DFT results

At the HSE06 level, NbVInC (space group #164) shows a N(E) within ~0.4 eV of E_F of 0.408 states/eV per atom, a Voigt–Reuss–Hill shear modulus of 110.0 GPa, an E_VRH of 269.7 GPa, a C11 of 311.4 GPa, a C12 of 87.25 GPa and a C13 of 97.08 GPa.